crystal & system & theory & remark & result \\
\hline
bilayer of GaSe-type GaInS2 (S-Ga-In-S from the bottom) on ZrS2 in AbC BccB stacking & stacking written from the bottom layer up, anion sites capitalized, lattice mismatch fully accommodated by strain & DFT (LDA) & not checked against measurements & energy relative to AbC AbbA stacking 24.33 meV per unit cell; interlayer spacing between the facing atomic planes 2.968 Å; electrostatic potential step (vacuum above minus below) -361.6 mV; interlayer shear mode of rigid layers 13.4 cm-1; interlayer breathing mode of rigid layers 34.3 cm-1 \\
bilayer of GaSe-type Ga2SeTe (Se-Ga-Ga-Te from the bottom) on ZrSe2 in AbC CaaC stacking & stacking written from the bottom layer up, anion sites capitalized, lattice mismatch fully accommodated by strain & HSE06-D3(BJ) on r²SCAN+rVV10 geometries & not checked against measurements; sensitive to the layer spacing, which this method didn't relax & energy relative to AbC AbbA stacking 133.48 meV per unit cell \\
a bilayer of GaSe-type GaInS2 (S-In-Ga-S from the bottom) on PtSe2 in AbC BccB stacking & sites lettered from the bottom, anions in capitals, strained to a common lattice & HSE06-D3(BJ) on r²SCAN+rVV10 geometries & not checked against measurements; sensitive to the layer spacing, which this method didn't relax & energy relative to AbC AbbA stacking 8.57 meV per unit cell \\
bilayer of GaSe-type Ga2SSe (S-Ga-Ga-Se from the bottom) on PtSe2 midway between AbC AbbA and AbC BccB stacking & stacking written from the bottom layer up, anion sites capitalized, lattice mismatch fully accommodated by strain & HSE06-D3(BJ) on r²SCAN+rVV10 geometries & not checked against measurements; sensitive to the layer spacing, which this method didn't relax & energy relative to AbC AbbA stacking 33.29 meV per unit cell \\
monolayer InS (GaSe type) on monolayer SnSe$_2$, parallel-stacked, AbC BccB & stacking written from the bottom layer up, anion sites capitalized, lattice mismatch fully accommodated by strain & rev-vdW-DF2 & not checked against measurements; sensitive to the choice of valence shells & energy relative to AbC AbbA stacking 6.49 meV per unit cell; interlayer spacing between the facing atomic planes 3.010 Å \\
parallel bilayer of GaSe-type AlS on PtS2 in AbC CaaC stacking & stacking written from the bottom layer up, anion sites capitalized, lattice mismatch fully accommodated by strain & HSE06-D3(BJ) on r²SCAN+rVV10 geometries & not checked against measurements; sensitive to the layer spacing, which this method didn't relax & energy relative to AbC AbbA stacking 110.18 meV per unit cell \\